First-principles data

BeTa2 [I4/mcm] by DFT-r2SCAN => D_calc 13.92 g cm⁻³, decomposition energy (negative if stable) -16 meV/atom, energy of cohesion 6.76 eV atom⁻¹, electronic DOS g(EF) 0.58 per eV per atom
AlFe10Mn4B4 [P-42m] by DFT-r2SCAN => D_calc 7.13 g cm⁻³, decomposition energy (negative if stable) 26 meV/atom, energy of cohesion 4.84 eV atom⁻¹, electronic DOS g(EF) 0.49 per eV per atom
PaKN2 [R-3m] by DFT-r2SCAN => D_calc 6.92 g cm⁻³, decomposition energy (negative if stable) -100 meV/atom, energy of cohesion 5.59 eV atom⁻¹
Ga2Hf4N [P4/mmm] by DFT-r2SCAN => D_calc 12.00 g cm⁻³, decomposition energy (negative if stable) 201 meV/atom, energy of cohesion 5.91 eV atom⁻¹, electronic DOS g(EF) 0.51 per eV per atom
Zr3BeB5 [Amm2] by DFT-r2SCAN => D_calc 5.79 g cm⁻³, decomposition energy (negative if stable) 14 meV/atom, energy of cohesion 6.69 eV atom⁻¹, electronic DOS g(EF) 0.19 per eV per atom
Ta4CuNa3O12 [P42/nmc] by DFT-r2SCAN => D_calc 7.64 g cm⁻³, decomposition energy (negative if stable) 35 meV/atom
Nb2CS MAX phase [P63/mmc] by DFT-r2SCAN => D_calc 6.91 g cm⁻³, decomposition energy (negative if stable) 18 meV/atom, energy of cohesion 6.80 eV atom⁻¹, electronic DOS g(EF) 0.44 per eV per atom
TiNiAl [Cmcm] by DFT-r2SCAN => D_calc 5.36 g cm⁻³, decomposition energy (negative if stable) 27 meV/atom, energy of cohesion 4.86 eV atom⁻¹, electronic DOS g(EF) 0.82 per eV per atom
ReBi2O6 [I4/mmm] by DFT-r2SCAN => D_calc 9.90 g cm⁻³, decomposition energy (negative if stable) 24 meV/atom, energy of cohesion 4.77 eV atom⁻¹, electronic DOS g(EF) 0.25 per eV per atom
Rh2ZnGa [Fm-3m] by DFT-r2SCAN => D_calc 10.61 g cm⁻³, decomposition energy (negative if stable) -15 meV/atom, energy of cohesion 4.47 eV atom⁻¹, electronic DOS g(EF) 0.27 per eV per atom
MoMgN2 [P63/mmc] by DFT-r2SCAN => D_calc 6.39 g cm⁻³, decomposition energy (negative if stable) -222 meV/atom, energy of cohesion 5.30 eV atom⁻¹
Hf6Sc5B10C6 [P-3m1] by r2SCAN+rVV10 => D_calc 8.15 g cm⁻³, decomposition energy (negative if stable) 50 meV/atom, energy of cohesion 7.27 eV atom⁻¹, electronic DOS g(EF) 0.21 per eV per atom